First-principles data

r2SCAN meta-GGA predicts that TaLaC2 (space group R-3m) has a volume of 15 Å³ per atom.